Computed values

1. NpFe₂Ge₂ (C2/m): DFT-r2SCAN electrons per atom (filled shells, Ge 4s) 1.3, band centre from the Fermi level (filled shells, Ge 4s) -9.24 eV, electrons per atom (filled shells, Ge 4p) 3.0, band centre from the Fermi level (filled shells, Ge 4p) -3.30 eV
2. Bi₂Co₂O₇ (Fd3̄m): r2SCAN+U field gradient Vzz (Bi) -3.24 ×10²¹ V/m², field gradient's asymmetry (Bi) 0.00, quadrupole coupling size (Bi) 33.1 MHz, highest NQR line (Bi) 5.51 MHz, field gradient Vzz (Co) -1.05 ×10²¹ V/m², field gradient's asymmetry (Co) 0.00
3. Ba10N5ICl4 (R-3m): r2SCAN+rVV10 field gradient Vzz (I) 15.6 ×10²¹ V/m², field gradient's asymmetry (I) 0.00, quadrupole coupling size (I) 259 MHz, highest NQR line (I) 77.6 MHz
4. Sc₂Zr₂Ag (I4/mmm): DFT-r2SCAN field gradient Vzz (Sc) -0.57 ×10²¹ V/m², field gradient's asymmetry (Sc) 0.00, quadrupole coupling size (Sc) 3.01 MHz, highest NQR line (Sc) 0.644 MHz, field gradient Vzz (Zr) 0.21 ×10²¹ V/m², field gradient's asymmetry (Zr) 0.00
5. Na₃PuI₆ (C2): r2SCAN+U magnetisation 0.14 T
6. Mg₂CrWO₆ (P1): r2SCAN+U field gradient Vzz (Cr) 2.17 ×10²¹ V/m², field gradient's asymmetry (Cr) 0.26, quadrupole coupling size (Cr) 7.86 MHz, highest NQR line (Cr) 3.97 MHz, field gradient Vzz (W) 18.3 ×10²¹ V/m², field gradient's asymmetry (W) 0.42
7. K₆AgBr₅ (C2/m): r2SCAN+rVV10 nearest neighbours (K–Br) 3.23 Å, nearest neighbours (K–Ag) 3.36 Å
8. Pu3BiH3 (Pm-3n): DFT-r2SCAN electrons per atom (filled shells, Pu 6d) 2.0, electrons per atom (filled shells, Pu 5f) 5.5, band centre from the Fermi level (filled shells, Pu 5f) -1.02 eV, electrons per atom (filled shells, Bi 6s) 1.5, band centre from the Fermi level (filled shells, Bi 6s) -11.01 eV, electrons per atom (filled shells, Bi 6p) 3.3